Calculated properties

gas-phase dissociation Ga(vinyl)2⁻ → Ga(vinyl)⁻ + C2H3 | ωB97M-V//ωB97X-D3(BJ) (remark: not checked against measurements) | dissociation energy at 0 K: 3.02 eV
gas-phase dissociation SbCl2(OEt)⁺ → SbCl2 + OEt⁺ (rearranged) | ωB97M-V//ωB97X-D3(BJ) (remark: not checked against measurements; the ion is at best metastable) | dissociation energy at 0 K: -0.33 eV
breakup of the free negative ion GeS2⁻ into GeS and S⁻ fragments | ωB97M-V//ωB97X-D3(BJ) (remark: not checked against measurements) | dissociation energy at 0 K: 2.49 eV
breakup of the free negative ion WHF3⁻ into WHF2 and F⁻ fragments | ωB97M-V//ωB97X-D3(BJ) (remark: not checked against measurements; a ground state's spin is unsure) | dissociation energy at 0 K: 3.75 eV